First-principles data

We ran rVV10 on SnPtS<sub>2</sub>TeSe [C2/m, monoclinic] (-2.4% uniaxial strain along [010]) (remark: without LO-TO splitting) and found that its highest optical phonon frequency at Γ is 282 cm⁻¹. When Ba1 O6 Sn1 W1 [P312] is calculated with CHGNet 0.3.0+D3(BJ) (machine-learned potential), the V/N is 15.9 Å³/atom. We ran hybrid DFT (HSE06) on Sc<sub>2</sub>TiGeN [P4/mmm, tetragonal] (on the lattice of Sc2TiSnN) and found that its calculated energy gap is 0.00 eV. When CsAg2ScP2O8 [P-3m1] is calculated with vdW-DF3-opt1, the V/N is 13.5 Å³/atom. We ran MACE-MPA-0 (machine-learned potential) on ScZn<sub>3</sub> [P6<sub>3</sub>/mmc, hexagonal] and found that its ΔH<sub>f</sub> is -0.31 eV per atom. We ran r²SCAN+SOC on TaRu<sub>3</sub>Ga<sub>2</sub> [P4/mmm, tetragonal] and found that its V/N is 14.3 Å³/atom. We ran DFT (r2SCAN) on InAl<sub>6</sub>Sb<sub>3</sub>As<sub>4</sub> [C2/m, monoclinic] and found that its mass density is 5.286 g cm⁻³, its mean nearest-neighbor separation is 2.657 Å, its lattice parameter along the a axis is 12.92 Å, its lattice parameter b is 3.829 Å, its c-axis length is 11.97 Å and its conventional unit-cell parameter β is 92.92 degrees. We ran HLE17 on CsGeH<sub>3</sub> [R3m, rhombohedral] and found that its calculated energy gap is 2.73 eV. When Sr<sub>2</sub>ScO<sub>3</sub>H [I4mm, tetragonal] is calculated with TASK (remark: doubtful), the electron effective mass is 0.80 m_e. We ran DFT (r2SCAN) on Ba<sub>2</sub>Sr<sub>2</sub>AsSe<sub>2</sub>I [P2/m, monoclinic] and found that its electron effective mass is 0.42 m_e. We ran r²SCAN+rVV10 on Sr<sub>2</sub>MgI<sub>6</sub> [C2/m, monoclinic] and found that its lattice parameter along the a axis is 16.03 Å, its lattice parameter b is 4.514 Å, its c-axis length is 10.68 Å, its mass density is 4.229 g cm⁻³, its mean nearest-neighbor separation is 3.089 Å and its conventional unit-cell parameter β is 102.2 degrees. When Al<sub>3</sub>B<sub>2</sub>Sb<sub>5</sub> [R3m, rhombohedral] is calculated with PET-MAD-S 1.6 (machine-learned potential), the average lattice thermal conductivity at 300 K is 27.73 W m⁻¹ K⁻¹, the κ<sub>L</sub> perpendicular to c at 300 K is 31.01 W m⁻¹ K⁻¹ and the direction-averaged lattice contribution to the thermal conductivity at 300 K with every element isotopically pure is 28.91 W m⁻¹ K⁻¹. When Hf<sub>2</sub>Mo<sub>3</sub>VC<sub>6</sub> [P3m1, trigonal] is calculated with PET-OMAD-S (machine-learned potential), the elastic tensor component C<sub>44</sub> is 192.8 GPa, the Voigt-Reuss-Hill Poisson ratio ν<sub>VRH</sub> is 0.274, the longitudinal sound speed in the polycrystalline material is 6.872 km/s, the S-wave velocity of the polycrystalline material is 3.836 km/s and the elastic-constant Debye temperature T<sub>D</sub> is 579.7 K. When AlB2-type VB2 [P6/mmm] is calculated with DFT (r2SCAN), the lattice parameter along the a axis is 2.985 Å, the c-axis length is 3.013 Å, the mass density is 5.181 g cm⁻³ and the mean nearest-neighbor separation is 1.912 Å. Measurements on it find a = 3.006, c = 3.056 Å and a density of 5.1 g/cm³ (hexagonal, X-ray). We ran RS-DDH on Cs<sub>3</sub>TlF<sub>4</sub> [R3m, rhombohedral] and found that its calculated energy gap is 6.92 eV. When NbCo<sub>5</sub> [F-43m, cubic] (at 6 GPa) is calculated with PET-OMat-S (machine-learned potential), the V/N is 11.7 Å³/atom.